Relaxed structures from a DFT study of interstitial Hf at the 90° Shockley partial in Si (Fd-3m)

They can include metastable forms and reference structures, such as a clean host or a free molecule. Learned potentials proposed many of the starting structures, and made any amorphous part.

The defect in the dipole's cell (HfSi576, charge +2), relaxed in r2SCAN:
577
Lattice="18.8433 -18.9121 -0.0004 21.0148 18.9121 -0.0003 0 0 15.3992" pbc="T T T"
Si 16.458 -13 0.035
Si 23.091 -12.989 0.046
Si 18.674 -12.21 0.034
Si 25.265 -12.149 0.047
Si 11.928 -9.853 0.023
Si 18.636 -9.851 0.001
Si 25.24 -9.81 0.008
Si 20.851 -9.058 0
Si 7.476 -6.653 0.043
Si 9.707 -5.79 0.041
Si 29.735 -3.633 0.029
Si 35.837 0.378 0.033
Si 30.702 3.461 0.045
Si 30.688 5.859 0.014
Si 32.947 6.654 0.029
Si 26.255 9.055 0.002
Si 21.786 9.843 -0.001
Si 28.491 9.861 0.027
Si 15.17 12.184 0.03
Si 21.761 12.201 0.026
Si 17.365 12.958 0.001
Si 23.974 12.992 0.038
Si 17.289 15.295 0.013
Si 19.454 16.138 0.048
Si 21.016 -16.155 0.082
Si 16.572 -15.357 0.07
Si 9.697 -3.374 0.063
Si 5.075 -2.751 0.094
Si 31.927 -2.845 0.125
Si 38.057 -0.412 0.066
Si 35.384 2.715 0.089
Si 8.648 2.897 0.129
Si 4.349 3.569 0.093
Si 23.882 15.352 0.07
Si 4.745 -0.396 0.243
Si 2.489 0.398 0.161
Si 9.094 0.619 0.527
Si 32.464 -0.61 0.677
Si 11.36 0.628 1.429
Si 15.734 -0.4 1.706
Si 13.146 -3.477 1.828
Si 15.444 -2.746 1.832
Si 34.639 -0.593 1.777
Si 28.902 -0.457 1.83
Si 22.349 -0.4 1.815
Si 17.993 0.392 1.781
Si 24.591 0.403 1.809
Si 18.276 2.741 1.835
Si 11.775 2.91 1.791
Si 13.989 3.596 1.816
Si 15.276 -12.264 1.947
Si 15.27 -9.879 1.922
Si 21.951 -9.846 1.927
Si 28.521 -9.802 1.888
Si 17.507 -9.084 1.918
Si 10.814 -9.027 1.95
Si 24.148 -9.034 1.927
Si 30.744 -6.799 1.902
Si 17.542 -6.715 1.885
Si 24.171 -6.687 1.899
Si 13.084 -5.858 1.879
Si 19.775 -5.92 1.887
Si 26.38 -5.903 1.891
Si 19.877 -3.559 1.856
Si 26.459 -3.557 1.882
Si 22.109 -2.753 1.864
Si 28.677 -2.811 1.923
Si 24.94 2.744 1.863
Si 20.513 3.545 1.853
Si 27.235 3.509 1.917
Si 14.051 5.935 1.858
Si 20.625 5.902 1.883
Si 27.326 5.885 1.908
Si 16.255 6.705 1.877
Si 22.857 6.697 1.896
Si 9.686 6.795 1.874
Si 16.279 9.051 1.912
Si 22.897 9.058 1.922
Si 11.903 9.799 1.888
Si 18.479 9.843 1.917
Si 25.128 9.842 1.933
Si 18.449 12.195 1.945
Si 17.705 -16.16 1.994
Si 19.9 -15.356 1.998
Si 19.789 -13.001 1.962
Si 21.988 -12.201 1.964
Si 10.827 -6.622 1.954
Si 32.924 -6.011 1.989
Si 6.32 -5.888 1.974
Si 6.251 -3.516 2.007
Si 35.072 -2.885 1.96
Si 8.471 -2.652 2.023
Si 39.012 0.391 2.043
Si 31.723 2.644 2.028
Si 5.444 2.764 2.027
Si 34.069 3.396 1.97
Si 7.57 3.658 2.041
Si 34.049 5.808 1.953
Si 7.509 5.989 1.976
Si 29.583 6.646 1.965
Si 29.606 9.047 1.954
Si 25.111 12.213 1.958
Si 20.646 12.988 1.955
Si 20.547 15.342 1.982
Si 22.741 16.141 2
Si 32.901 -3.688 2.061
Si 1.413 -0.412 2.075
Si 5.815 0.418 2.191
Si 31.079 0.355 2.252
Si 8.092 -0.314 2.384
Si 12.373 -0.306 3.425
Si 14.665 0.404 3.607
Si 12.026 -2.648 3.744
Si 19.055 -0.407 3.72
Si 21.301 0.404 3.747
Si 27.794 0.356 3.704
Si 14.993 2.748 3.734
Si 10.774 3.757 3.742
Si 18.626 -9.864 3.845
Si 14.163 -9.06 3.842
Si 20.842 -9.067 3.845
Si 27.421 -9.055 3.814
Si 14.193 -6.677 3.807
Si 20.87 -6.709 3.815
Si 27.422 -6.735 3.811
Si 29.642 -6.064 3.813
Si 16.445 -5.912 3.804
Si 23.083 -5.905 3.817
Si 29.66 -3.761 3.819
Si 23.174 -3.552 3.791
Si 16.541 -3.548 3.765
Si 18.799 -2.76 3.776
Si 25.389 -2.76 3.793
Si 25.581 -0.407 3.753
Si 35.482 0.324 3.848
Si 28.321 2.676 3.849
Si 21.592 2.752 3.78
Si 17.215 3.54 3.764
Si 23.851 3.551 3.797
Si 17.318 5.898 3.801
Si 23.96 5.911 3.821
Si 10.779 6.061 3.787
Si 12.997 6.738 3.789
Si 19.536 6.691 3.811
Si 26.21 6.684 3.841
Si 19.572 9.048 3.84
Si 13.001 9.057 3.816
Si 21.016 -16.16 3.927
Si 16.518 -15.388 3.89
Si 16.434 -13.024 3.872
Si 23.085 -12.998 3.893
Si 18.654 -12.226 3.875
Si 25.257 -12.163 3.894
Si 11.926 -9.861 3.869
Si 25.225 -9.83 3.854
Si 7.476 -6.653 3.895
Si 9.707 -5.79 3.891
Si 9.699 -3.374 3.913
Si 5.074 -2.755 3.942
Si 37.831 -0.424 3.907
Si 35.306 2.699 3.878
Si 4.347 3.563 3.94
Si 30.687 5.832 3.915
Si 32.935 6.648 3.879
Si 26.252 9.062 3.859
Si 15.201 9.822 3.852
Si 21.786 9.842 3.851
Si 28.49 9.863 3.882
Si 15.177 12.151 3.904
Si 21.759 12.201 3.878
Si 17.351 12.971 3.884
Si 23.974 12.988 3.888
Si 17.272 15.316 3.928
Si 23.879 15.348 3.919
Si 19.432 16.149 3.909
Si 31.778 -2.867 3.979
Si 2.495 0.396 3.997
Si 8.649 2.895 3.979
Si 30.643 3.438 3.958
Si 4.749 -0.399 4.087
Si 31.169 -0.62 4.416
Si 9.095 0.617 4.377
Si 11.36 0.627 5.279
Si 28.971 -0.659 5.424
Si 15.734 -0.399 5.561
Si 17.993 0.391 5.639
Si 11.774 2.909 5.642
Si 28.52 -9.799 5.737
Si 30.737 -6.791 5.746
Si 17.553 -6.701 5.733
Si 24.148 -6.714 5.745
Si 26.352 -5.952 5.732
Si 13.085 -5.859 5.728
Si 19.785 -5.911 5.736
Si 19.884 -3.553 5.706
Si 26.399 -3.621 5.715
Si 13.147 -3.477 5.678
Si 28.605 -2.943 5.71
Si 15.444 -2.746 5.684
Si 22.116 -2.748 5.713
Si 22.347 -0.395 5.685
Si 24.58 0.412 5.686
Si 18.277 2.74 5.688
Si 24.933 2.752 5.73
Si 20.514 3.545 5.709
Si 13.988 3.595 5.667
Si 14.05 5.933 5.71
Si 20.624 5.903 5.736
Si 16.255 6.702 5.734
Si 9.686 6.797 5.724
Si 11.903 9.806 5.74
Si 17.685 -16.161 5.814
Si 19.885 -15.363 5.834
Si 13.092 -13.026 5.799
Si 19.779 -13.008 5.804
Si 15.317 -12.218 5.794
Si 21.978 -12.212 5.808
Si 21.938 -9.859 5.774
Si 15.293 -9.847 5.769
Si 17.524 -9.064 5.765
Si 24.134 -9.054 5.774
Si 10.814 -9.028 5.797
Si 10.829 -6.623 5.803
Si 32.912 -5.978 5.822
Si 6.322 -5.889 5.825
Si 34.99 -2.774 5.84
Si 38.975 0.388 5.82
Si 27.22 3.517 5.756
Si 34.177 3.514 5.811
Si 27.321 5.886 5.772
Si 7.509 5.99 5.825
Si 22.856 6.696 5.751
Si 29.576 6.659 5.826
Si 16.28 9.046 5.775
Si 22.897 9.058 5.775
Si 29.603 9.053 5.813
Si 18.48 9.837 5.771
Si 25.128 9.842 5.789
Si 18.451 12.187 5.801
Si 25.111 12.213 5.812
Si 20.643 12.995 5.803
Si 20.545 15.352 5.832
Si 22.74 16.144 5.844
Si 32.856 -3.644 5.887
Si 6.252 -3.517 5.856
Si 8.471 -2.652 5.872
Si 1.389 -0.412 5.881
Si 34.572 -0.433 5.908
Si 31.948 2.673 5.855
Si 5.444 2.764 5.874
Si 7.571 3.659 5.89
Si 5.815 0.418 6.035
Si 8.092 -0.315 6.233
Si 32.297 0.337 6.195
Si 12.371 -0.307 7.276
Si 28.031 0.295 7.413
Si 25.735 -0.41 7.536
Si 14.661 0.404 7.459
Si 29.653 -3.747 7.646
Si 16.545 -3.545 7.616
Si 23.187 -3.542 7.639
Si 18.804 -2.758 7.628
Si 25.406 -2.753 7.629
Si 12.025 -2.65 7.594
Si 19.057 -0.406 7.581
Si 21.305 0.402 7.613
Si 28.415 2.641 7.617
Si 14.991 2.748 7.586
Si 21.589 2.751 7.64
Si 17.213 3.535 7.615
Si 10.773 3.759 7.593
Si 10.779 6.065 7.637
Si 12.997 6.741 7.64
Si 16.576 -15.349 7.74
Si 16.466 -12.991 7.72
Si 23.082 -12.998 7.74
Si 18.679 -12.205 7.725
Si 25.255 -12.163 7.742
Si 11.934 -9.848 7.718
Si 18.64 -9.846 7.695
Si 25.224 -9.83 7.703
Si 14.173 -9.051 7.69
Si 20.854 -9.055 7.695
Si 27.422 -9.054 7.665
Si 7.477 -6.651 7.749
Si 14.197 -6.67 7.657
Si 20.879 -6.698 7.665
Si 27.424 -6.734 7.659
Si 29.644 -6.052 7.663
Si 16.451 -5.908 7.653
Si 23.093 -5.897 7.666
Si 9.709 -5.791 7.741
Si 35.746 0.41 7.749
Si 35.385 2.76 7.728
Si 23.846 3.551 7.653
Si 30.723 5.81 7.739
Si 17.319 5.891 7.653
Si 23.959 5.911 7.679
Si 19.534 6.691 7.663
Si 26.211 6.681 7.696
Si 32.957 6.667 7.723
Si 19.573 9.047 7.692
Si 13.002 9.062 7.666
Si 26.254 9.061 7.718
Si 15.193 9.85 7.701
Si 21.785 9.845 7.7
Si 28.491 9.865 7.737
Si 15.162 12.19 7.749
Si 21.76 12.205 7.723
Si 17.348 12.989 7.722
Si 23.974 12.994 7.737
Si 21.008 -16.159 7.766
Si 9.699 -3.375 7.762
Si 31.782 -2.869 7.83
Si 5.075 -2.749 7.788
Si 37.982 -0.401 7.779
Si 2.472 0.395 7.821
Si 8.648 2.897 7.828
Si 30.74 3.401 7.754
Si 4.341 3.562 7.784
Si 17.253 15.338 7.752
Si 23.883 15.354 7.765
Si 19.429 16.152 7.758
Si 4.734 -0.396 7.922
Si 31.367 -0.588 8.24
Si 9.096 0.62 8.224
Si 11.358 0.629 9.129
Si 29.113 -0.621 9.249
Si 15.729 -0.401 9.412
Si 13.146 -3.477 9.528
Si 28.642 -2.899 9.547
Si 15.444 -2.747 9.534
Si 22.414 -0.4 9.519
Si 17.986 0.391 9.491
Si 24.69 0.384 9.492
Si 18.272 2.739 9.541
Si 11.773 2.911 9.493
Si 27.259 3.477 9.512
Si 13.986 3.599 9.519
Si 13.118 -12.995 9.644
Si 15.342 -12.197 9.643
Si 15.305 -9.831 9.618
Si 21.949 -9.847 9.625
Si 28.522 -9.795 9.587
Si 17.535 -9.053 9.616
Si 10.819 -9.026 9.647
Si 24.145 -9.042 9.624
Si 30.744 -6.781 9.594
Si 17.56 -6.692 9.584
Si 24.164 -6.698 9.595
Si 13.086 -5.858 9.578
Si 19.793 -5.905 9.586
Si 26.37 -5.928 9.58
Si 26.428 -3.59 9.555
Si 19.894 -3.547 9.558
Si 22.131 -2.746 9.563
Si 24.958 2.73 9.568
Si 20.507 3.545 9.56
Si 34.239 3.556 9.648
Si 14.048 5.939 9.563
Si 20.622 5.901 9.586
Si 27.348 5.863 9.612
Si 16.254 6.704 9.578
Si 22.851 6.7 9.599
Si 9.686 6.8 9.574
Si 16.279 9.049 9.613
Si 22.896 9.062 9.623
Si 11.905 9.814 9.59
Si 18.479 9.845 9.616
Si 25.126 9.847 9.639
Si 18.451 12.198 9.64
Si 17.719 -16.145 9.67
Si 19.911 -15.349 9.688
Si 19.794 -12.995 9.656
Si 21.991 -12.201 9.66
Si 10.829 -6.622 9.654
Si 6.319 -5.88 9.673
Si 32.913 -5.941 9.686
Si 6.252 -3.51 9.704
Si 35.006 -2.772 9.68
Si 8.472 -2.65 9.72
Si 34.757 -0.412 9.7
Si 39.057 0.409 9.703
Si 32.049 2.662 9.655
Si 5.438 2.766 9.723
Si 7.566 3.66 9.739
Si 7.508 5.992 9.674
Si 29.605 6.632 9.654
Si 29.613 9.04 9.659
Si 25.111 12.218 9.66
Si 20.648 12.994 9.65
Si 20.556 15.349 9.673
Si 22.749 16.146 9.693
Si 32.842 -3.594 9.768
Si 1.44 -0.405 9.752
Si 5.809 0.419 9.874
Si 32.554 0.363 9.984
Si 8.088 -0.312 10.076
Si 12.366 -0.307 11.126
Si 28.116 0.249 11.277
Si 14.655 0.403 11.308
Si 12.023 -2.65 11.444
Si 19.072 -0.407 11.417
Si 25.775 -0.407 11.412
Si 21.33 0.399 11.436
Si 14.989 2.746 11.434
Si 28.392 2.662 11.449
Si 10.771 3.761 11.443
Si 18.646 -9.839 11.546
Si 20.86 -9.051 11.547
Si 14.177 -9.049 11.541
Si 27.428 -9.04 11.515
Si 14.198 -6.668 11.508
Si 20.886 -6.692 11.516
Si 27.433 -6.717 11.51
Si 29.657 -6.034 11.512
Si 16.453 -5.906 11.504
Si 23.103 -5.894 11.518
Si 29.67 -3.722 11.485
Si 16.546 -3.544 11.466
Si 23.203 -3.536 11.491
Si 18.808 -2.758 11.476
Si 25.434 -2.754 11.484
Si 21.597 2.749 11.479
Si 17.208 3.539 11.465
Si 23.859 3.546 11.486
Si 17.316 5.896 11.5
Si 23.962 5.907 11.517
Si 10.777 6.067 11.489
Si 19.532 6.69 11.509
Si 26.215 6.669 11.529
Si 12.994 6.751 11.493
Si 19.574 9.045 11.533
Si 12.999 9.075 11.52
Si 15.199 9.838 11.542
Si 21.785 9.845 11.548
Si 21.015 -16.153 11.627
Si 16.605 -15.336 11.596
Si 16.476 -12.979 11.573
Si 23.088 -12.992 11.593
Si 18.689 -12.198 11.578
Si 25.261 -12.156 11.594
Si 11.937 -9.844 11.571
Si 25.231 -9.821 11.554
Si 7.475 -6.647 11.591
Si 9.707 -5.789 11.59
Si 9.697 -3.373 11.613
Si 5.079 -2.749 11.64
Si 38.036 -0.402 11.642
Si 35.812 0.419 11.591
Si 35.42 2.762 11.56
Si 30.844 3.394 11.559
Si 4.347 3.568 11.641
Si 30.737 5.81 11.591
Si 32.976 6.668 11.572
Si 26.256 9.055 11.557
Si 28.49 9.869 11.573
Si 15.178 12.172 11.58
Si 21.764 12.203 11.571
Si 17.357 12.989 11.568
Si 23.976 12.994 11.586
Si 17.279 15.341 11.586
Si 23.886 15.353 11.614
Si 19.454 16.148 11.602
Si 31.748 -2.737 11.695
Si 2.514 0.405 11.684
Si 8.644 2.899 11.678
Si 4.76 -0.392 11.779
Si 31.414 -0.368 11.942
Si 9.085 0.62 12.075
Si 11.352 0.627 12.978
Si 28.88 -0.839 13.309
Si 15.733 -0.4 13.256
Si 17.993 0.391 13.328
Si 24.661 0.391 13.334
Hf 29.868 1.411 13.332
Si 11.77 2.908 13.341
Si 28.525 -9.784 13.44
Si 17.56 -6.692 13.435
Si 26.352 -5.967 13.442
Si 13.085 -5.859 13.429
Si 19.793 -5.905 13.436
Si 26.374 -3.642 13.432
Si 13.145 -3.477 13.378
Si 19.895 -3.548 13.405
Si 28.613 -3.09 13.449
Si 15.444 -2.747 13.382
Si 22.133 -2.747 13.411
Si 22.397 -0.4 13.36
Si 18.276 2.74 13.384
Si 24.945 2.73 13.407
Si 20.512 3.545 13.402
Si 27.247 3.476 13.404
Si 13.984 3.595 13.366
Si 14.049 5.934 13.408
Si 20.624 5.903 13.432
Si 27.341 5.868 13.447
Si 16.253 6.704 13.429
Si 22.855 6.697 13.443
Si 9.688 6.809 13.426
Si 11.903 9.838 13.447
Si 17.709 -16.149 13.54
Si 19.904 -15.351 13.549
Si 13.125 -12.979 13.506
Si 19.79 -12.998 13.513
Si 15.352 -12.191 13.5
Si 21.987 -12.205 13.514
Si 21.943 -9.855 13.479
Si 15.306 -9.826 13.472
Si 17.537 -9.052 13.468
Si 24.138 -9.055 13.477
Si 10.817 -9.027 13.497
Si 24.147 -6.719 13.451
Si 30.742 -6.748 13.458
Si 10.828 -6.621 13.504
Si 32.928 -5.958 13.498
Si 6.32 -5.885 13.523
Si 32.887 -3.619 13.543
Si 35.032 -2.769 13.506
Si 34.783 -0.397 13.505
Si 34.355 3.577 13.518
Si 7.511 5.997 13.526
Si 29.584 6.658 13.482
Si 16.279 9.049 13.463
Si 22.897 9.059 13.47
Si 29.606 9.057 13.494
Si 18.483 9.832 13.459
Si 25.128 9.844 13.482
Si 18.461 12.179 13.478
Si 25.111 12.215 13.508
Si 20.653 12.988 13.499
Si 20.564 15.342 13.523
Si 22.755 16.145 13.543
Si 6.25 -3.513 13.557
Si 8.469 -2.65 13.573
Si 1.468 -0.404 13.601
Si 39.099 0.413 13.556
Si 5.443 2.769 13.577
Si 32.146 2.79 13.624
Si 7.57 3.664 13.592
Si 5.809 0.421 13.741
Si 8.087 -0.313 13.935
Si 32.546 0.401 13.913
Si 12.369 -0.307 14.973
Si 14.661 0.403 15.155
Si 16.543 -3.547 15.314
Si 23.183 -3.545 15.348
Si 18.803 -2.759 15.323
Si 12.024 -2.649 15.293
Si 19.061 -0.407 15.261
Si 25.654 -0.411 15.281
Si 27.926 0.282 15.254
Si 21.312 0.401 15.279
Si 14.991 2.747 15.282
Si 21.594 2.751 15.324
Si 17.213 3.537 15.311
Si 23.856 3.547 15.337
Si 10.773 3.759 15.291
Si 17.319 5.894 15.348
Si 10.78 6.064 15.335
Si 12.998 6.742 15.336
Si 14.168 -9.057 15.394
Si 27.441 -9.022 15.37
Si 14.194 -6.674 15.359
Si 20.876 -6.7 15.368
Si 27.459 -6.691 15.373
Si 29.684 -5.971 15.392
Si 16.448 -5.911 15.354
Si 23.091 -5.9 15.371
Si 25.407 -2.761 15.354
Si 28.319 2.648 15.364
Si 23.961 5.908 15.365
Si 19.534 6.692 15.36
Si 26.215 6.672 15.377
Si 19.572 9.049 15.388
Si 13.002 9.063 15.36
Si 15.196 9.846 15.389
